DFT results

rev-vdW-DF2 predicts that the elementary step N2* → 2N* on Ir(211) in the presence of 9.1 NH* per nm² (1.09 nm² cell) (remark: the barrier may be too high, as the path starts above the reactants' lowest state) has a N–N distance at the transition state (breaking bond) of 2.10 Å, a rigid-slab imaginary frequency at the first-order saddle point, given as a positive number of 100 cm⁻¹, a total net Bader charge of the adsorbed species in the TS geometry of -1.26 e and a ZPE(TS) − ZPE(reactant state) of -0.05 eV.

r2SCAN gives F on N's site with added H near the interface of Si3N4 on the polar faces of GaN (1.2 Å into the GaN from interface 1, the Ga face, (0001), of GaN against Si3N4) (remark: one site in one model; not checked against measurements) a binding energy of H (positive for bound) referenced to the H interstitial 4.9 Å deep in GaN, EF at the conduction-band minimum of GaN of 1.39 eV.

PBEsol on r2SCAN geometries gives the recoil ejection of MoN from the surface of initially adsorbate-free Mo(100) slab with N added at an areal density of 15.2 nm⁻² (kick along the outward normal to the group MoN as a whole with ligands that it shared with its neighbours, which has 8 Mo-Mo, 3 Mo-N and 2 N-Mo bonds to the surface and whose Mo lies 1.07 Å below the highest atom, 0.79 nm² cell at 0 K) (remark: the same calculation in r2SCAN missed its lab check on differences between elements' cohesive energies) an energy cost of removing a neutral MoN group with both fragment and surface held rigid of 11.17 eV.

r2SCAN+rVV10 predicts that a shorted thin-film capacitor of wurtzite-structured Al0.86B0.14N(0001) with Ti-terminated TiN(111) as top and bottom electrodes (8 cation planes thick, ordered alloy with zigzag chains of the rarer cation, rock-salt TiN strained to fit the film, single domain, planes counted from the interface that the polarization points away from) (remark: not checked against measurements; an interface reacted) has a polar cation–anion off-centring along the film normal in cation layer 7 of 0.56 Å and a polar cation–anion off-centring along the film normal in cation layer 8 of 0.52 Å.

rev-vdW-DF2 predicts that an ordered monolayer of the amine C12H27N (R-NH2 → RNH2*, R = dodecyl) on bare MgO(100) surface (4.55 molecules per nm², 2 per cell) (remark: this kind of calculation missed its lab check) has a film thickness from the topmost atom of the uncoated substrate to the topmost atom of the monolayer, ignoring hydrogen of 14.1 Å.

r2SCAN+rVV10//rev-vdW-DF2 gives SiHI2 adsorbed on a silicon-terminated Mo3Si(110) slab precovered with 8.9 chlorine atoms per nm² (1.35 nm² cell) (remark: the same calculation in rev-vdW-DF2 missed its lab check on clean surfaces; the surface itself rearranges; an adsorbed state may be short-lived) a change in adsorbate binding energy from the clean surface (positive = weakened, negative = strengthened) of 2.61 eV.

HSE06 gives a nearest-neighbor W_Hf–V_Hf pair in ZrHfO4 in Pc (polar orthorhombic phase, Hf and Zr in alternate (001) planes, charge -1, spin 1/2, about C1 symmetry, nucleus: O with 1 Hf at 2.12 Å, 1 Zr at 2.15 Å and 1 O at 2.23 Å, with the most spin) (remark: this charge is never the stable one) an a_iso(¹⁷O) of -46.1 MHz, a uniaxial hyperfine constant b of the oxygen-17 nucleus (A∥ = a + 2b) of -125 MHz, a quadrupolar coupling constant χ of oxygen-17 of -14.0 MHz, a η of 0.28, a Voronoi spin population of the atom of 0.834 electrons and a s contribution to the site's PAW-sphere spin magnetisation of 0.012 electrons.

HSE06 on r2SCAN geometries predicts that an O atom (bonded to 2 Ga and 1 Zn; 3.84 Å from the defect) at an O vacancy with one H 3.5 Å away (charge -1; as H on metal; the missing O was bonded to 3 In and 1 Ga; the metals nearest to the vacant site are In at 1.6 Å, In at 1.8 Å, In at 2.2 Å, Zn at 3.5 Å and Ga at 3.6 Å) in amorphous InGaZnO4 (remark: such values missed their lab check; a learned potential made the glass; metals trap two of the electrons, and in HSE06 such forms are almost never as stable as charge +1) has a C_Q(¹⁷O) of 6.20 MHz.

rev-vdW-DF2//r2SCAN+rVV10 gives a neutral Cd atom on In's site in clean InAs(110) (1.57 nm² cell) (remark: r2SCAN+rVV10 missed its lab check) an energy change on moving the atom from the sixth layer to the top layer of 0.00 eV, an energy change on moving the atom from the sixth layer to the second layer of 0.01 eV, a segregation energy from the sixth atomic layer to the third atomic layer, negative if favourable of 0.02 eV and a ΔE(6→4), negative when favorable of 0.00 eV.

PBEsol ΔSCF on HSE06 geometries predicts that a C atom (bonded to 1 F at 1.39 Å and 3 C at 1.55 to 1.64 Å; bonded to the added F; 1.0 Å into the 4H-SiC from the interface at the Si face (0001) of 4H-SiC) at a regular C-C bond with added 2 F (charge 0; 0.4 Å into the 4H-SiC from the interface at the Si face (0001) of 4H-SiC) in a stack of SiO2 on the polar faces of 4H-SiC (model 4) (remark: atoms' shifts narrowly missed their lab check; one small model of the interface; a bond of the stack has broken; the named bond stays whole, and another breaks) has a defect-induced shift in the C 1s binding energy of the same atom of 1.79 eV, a C 1s binding-energy shift excluding final-state screening, vs. the same atom with no defect of 1.63 eV and a final-state contribution to the C 1s core-level shift relative to the same atom without the defect of 0.16 eV.

r2SCAN gives the Si-decorated coherent Ir(111)/Ru(0001) interface (substituting for Ir 1.1 Å from the interface plane, one solute atom per 0.77 nm², matched at 1:1 surface cells, rotated by 0°, Ru strained by 0.5% and 0.5%) (remark: not checked against measurements; an idealized interface, with no sites tried inside the Ru) a solute segregation energy, referenced to a substitutional site in bulk Ir (negative values favour segregation) of 0.21 eV.

r2SCAN with semicore states gives a Ga atom (bonded to 4 O at 1.85 to 1.90 Å) in amorphous Ga-Zn oxide (Ga:Zn = 2:1) (defect-free, quenched sample 8) (remark: such values missed their lab check; a learned potential made the glass) a C_Q(⁷¹Ga) of -18.0 MHz.

ωB97M-V/SMD//B3LYP-D4 gives the first transition state in the aqueous cleavage of the Si-Si bond of SiH-Si at a corner of a ten-atom cage cut from silicon and capped with H, as on a (111) face (a cluster model of silicon) by HF2⁻ with NH4⁺ (3 further explicit waters, etchant at 1 mol/L, its parts already together, associative path; at this point: Si-F forms and 2 H transfers) a WBI of the Si–Si bond to the leaving group of 0.83, an IAO charge on the central Si atom of 0.29 e, an IAO charge on the leaving Si of 0.08 e and a forming-bond Si–F Wiberg index of 0.20.

r2SCAN+rVV10 predicts that ZrO2 (polar orthorhombic Pca2₁) doped with Sr on 6.25% of the cation sublattice and charge-balanced by vacancies on 3.12% of O sites ((001) film at 0% biaxial strain, one quasi-random Zr30Sr2O62 cell, uniform polarization reversal with oxygen crossing the cation planes, through Pbcm) (remark: not checked against measurements) has an activation barrier for ferroelectric switching of 120.5 meV per formula unit, a relative energy of the reversed state (initial state = 0, dopants not redistributed) of 0.1 meV per formula unit and a Ps along c (ΔP/2) of 62.2 μC cm⁻².

r2SCAN-D4//ωB97X-D3(BJ) predicts that the metathesis reaction WH3F3 + AlH3 → WH4F2 + AlH2F in the gas phase (remark: not checked against measurements) has a ΔH_rxn at 298 K of -59.9 kJ mol⁻¹.

rev-vdW-DF2 predicts that a monolayer of PtSe2 atop a polar In2Te3 monolayer isostructural with α-In2Se3 (2×2 on √3×√3 cells, rotated by 30°, the polar layer strained to fit, the polar layer's dipole away from PtSe2, which lies on its sixfold side) (remark: not checked against measurements) has a computed energy band gap of 0.6 eV.

PBEsol on r2SCAN geometries predicts that a primary Ga recoil in GaN in P6_3mc (wurtzite structure, bonded to 4 N, 192-atom cell at 0 K, kicked along [-0.52 1 -0.48 0.13], 41° from pointing at a bonded neighbour, on a line that passes 0.5 Å from the Ga atom 3.2 Å ahead, one trajectory after a recoil of 46.9 eV) (remark: not checked against measurements) has a stored energy E_stored of the displacement damage after structural relaxation of 14.64 eV.

r2SCAN+rVV10 gives Mo(CO)6 on a Si(100)-(2×1) slab whose dimer atoms each carry one F (coverage 0.85 per nm², intact) a minimum non-bonding separation of adsorbate O from surface Si of 3.00 Å, a maximum adsorption-induced Mo–C bond length change of -0.053 Å and a maximum adsorption-induced C–O bond length change of 0.012 Å.

r2SCAN predicts that a nearest-neighbor As_Ge–V_Ge pair in Ge-I (in its lowest form at each charge) (remark: the spin is unsure) has a charge-state transition level (1-/0) referenced to the VBM of 0.05 eV, a pressure dependence of the (0/-1) level above EV, d(ET − EV)/dP of 0 meV/GPa and a pressure coefficient of EC − ε(0/-1) of 46 meV/GPa.

r2SCAN on HSE06 geometries predicts that a nearest-neighbor N_O–N_O pair in hexagonal La2O3 in P-3m1 (charge +1, spin 1/2, on the O site with 6 La at a mean 2.73 Å and the O site with 4 La at a mean 2.39 Å, about Cs symmetry, nucleus: La with 6 O at 2.33 to 2.73 Å and 1 N at 2.91 Å, 2.91 Å from the atom with the most spin, mean of 2 alike) (remark: this charge is never the stable one; the isotropic part lacks core polarization) has an isotropic part of the ¹³⁹La hyperfine tensor of -1.07 MHz and an anisotropic ¹³⁹La hyperfine coupling constant b (A∥ = a + 2b) of 2.66 MHz.

HSE06 predicts that Pt on Zn's site in MgZnSe2 in P-4m2 (an ordered alloy) has a maximum stable charge state of 1 e and a lowest stable charge state q of -2 e.

r2SCAN predicts that the Y_Ti defect in TiB2 in P6/mmm (remark: not checked against measurements; may not be converged with the cell's size) has a dissolution energy of Y with elemental bulk Y and Ti as reference states of 2.90 eV.

r2SCAN gives migration of the K interstitial in cubic CaF2 (path: the lowest for long-range travel, charge +1) (remark: not checked against measurements) a migration energy ΔEm of 2.25 eV, a migration volume (positive if pressure raises the barrier) of 7.1 Å^3, a strain derivative of the migration barrier for biaxial strain in the (001) plane (tensile positive), minimum over orientations of -73 meV/%, a strain derivative of the migration barrier for biaxial strain in the (001) plane (tensile positive), maximum over orientations of -46 meV/%, a minimum strain derivative of the migration barrier over orientations, uniaxial stress along [110] (tensile strain positive) of -78 meV/% and an upper limit over orientations of the slope of hopping barrier versus tensile strain, uniaxial loading along [110] of 54 meV/%.

rev-vdW-DF2 predicts that the surface reaction Al(CH3)2Cl(ads) → Al(CH3)2(ads) + Cl(ads) on Al/Rh-terminated RhAl(110) initially covered with CH2CHCH2 at 3.0 per nm² (1.01 nm² cell) has a length of the breaking Al-Cl bond in the transition state of 2.78 Å, a rigid-slab imaginary frequency at the first-order saddle point, given as a positive number of 28 cm⁻¹, a total net Bader charge of the adsorbed species in the TS geometry of -0.10 e and a ZPE(TS) − ZPE(reactant state) of -0.02 eV.

r2SCAN predicts that Cu at the coincidence interface of Rh(111) with TiN(001) (substituting for Rh 1.3 Å from the interface plane, one solute atom per 1.00 nm², matched at 16:11 surface cells, rotated by 4.3°, TiN strained by 2.4% and -0.8%) (remark: not checked against measurements; an idealized interface, with no sites tried inside the TiN) has a solute segregation energy, referenced to a substitutional site in bulk Rh (negative values favour segregation) of -0.22 eV.

PBE0-D3(BJ)//ωB97X-D3(BJ) predicts that the product complex of the gas-phase protolysis Hf(N(CH3)2)4 + (CH3)3CNH2 → Hf((CH3)3CNH)(N(CH3)2)3 + HN(CH3)2 (singlet) (remark: not checked against measurements) has a ΔH_298 with respect to the isolated reactants of -58.9 kJ mol⁻¹.

r2SCAN+rVV10 predicts that the band of the wag of NH2 bonded to two Si (mixed with the twist of NH2 bonded to two Si; one mode per cell) at the reacting site before the step N-MoCl4* + NH3 → N-MoCl3(NH2)* + HCl (earlier: MoCl5 binds at N-H and loses Cl as HCl; one surface proton had also moved) on β-Si3N4(0001) surface terminated with 6.0 NH2 and 6.0 NH per nm² (1.5 nm² cell) (remark: such values missed their lab check in r2SCAN+rVV10) has a harmonic frequency of 1249 cm⁻¹ and a harmonic band position after H → D exchange of 963 cm⁻¹.

PBEsol on r2SCAN+rVV10 geometries gives a polar orthorhombic Hf0.5Zr0.5O2(001) thin film (space group Pca2_1) with silicon-terminated CoSi2(001) top and bottom electrodes shorted together (8 cation planes thick, ordered alloy, fluorite-type CoSi2 strained to fit the film, abrupt single-domain model, polarization counted from cubic fluorite, with 1 O added for each outermost cation at its top interface, polarized away from the top interface) (remark: not checked against measurements; the electrode is strained by up to 5.1%) a Φn(top interface) − Φn(stoichiometric top interface) of -0.11 eV.

r2SCAN with a full core hole predicts that an O atom (neighbours In at 2.05 Å (which has 4 O), In at 2.07 Å (5 O), In at 2.11 Å (5 O); 2.75 Å from the defect) at an O vacancy (charge 0; the missing O was bonded to 3 In; nearest metals In at 1.9 Å, In at 2.5 Å, In at 2.5 Å, In at 3.1 Å and In at 3.3 Å) in amorphous In-Zn oxide (In:Zn = 5:1) (1 eV broadening, energy scale calibrated to ZnO's measured peak) (remark: such values missed their lab check; a learned potential made the glass; it may ionize in a larger cell) has a leading-edge position of the O K-edge XAS at σ_abs = 0.25 Mb of 531.50 eV, a center of gravity of the O K-edge absorption from 528 to 548 eV of 538.34 eV, a 1st peak energy in O K-XANES (of 4 peaks) of 532.9 eV, an O K-edge absorption peak energy (2nd of 4 peaks) of 535.9 eV, an energy of the 3rd of 4 peaks in the O K-edge XAS spectrum of 538.9 eV and an energy position of peak 4 of 4 in the O K-edge X-ray absorption near-edge structure of 546.1 eV.

HSE06 on r2SCAN geometries gives an O atom (bonded to 4 Zn; 3.96 Å from the defect) at an O vacancy (charge 0; the missing O was bonded to 5 Zn; nearest metals Zn at 1.9 Å, Zn at 2.0 Å, Zn at 2.1 Å, Zn at 2.4 Å and Zn at 2.6 Å) in amorphous Ga-Zn-O with Ga:Zn = 1:5 (remark: such values missed their lab check; a learned potential made the glass) a C_Q(¹⁷O) of -2.22 MHz.

r2SCAN predicts that the 12 non-hydroxyl O atoms (those within 4 Å of the defect) at interstitial H (charge -1; as a hydroxyl; nearest metals In at 2.6 Å, In at 2.7 Å, In at 2.7 Å, In at 2.9 Å and In at 3.5 Å) in amorphous In2O3 (remark: not checked against measurements; a learned potential made the glass; it may ionize in a larger cell; metals trap two of the electrons, and in HSE06 such forms are almost never as stable as charge +1; includes a lasting rearrangement of the glass; without the cell's charged background, about 0.2 eV higher per unit of positive charge) has an initial-state ⟨EB(defect) − EB(no defect)⟩ for the O 1s level of the same atoms of -0.14 eV.

PBEsol on HSE06 geometries gives a nearest-neighbor S_O–W_Hf pair in monoclinic HfO2 in P2_1/c (charge -1, spin 3/2, on the O site with 3 Hf at a mean 2.08 Å, about C1 symmetry, nucleus: Hf with 6 O at 2.09 to 2.21 Å and 1 S at 2.40 Å, 4.39 Å from the atom with the most spin) (remark: hardly checked against measurements for such a metal; the isotropic part lacks core polarization) a ¹⁷⁷Hf Fermi contact hyperfine interaction of 8.90 MHz and a ¹⁷⁷Hf anisotropic hyperfine parameter b (A∥ = a + 2b) of 0.60 MHz.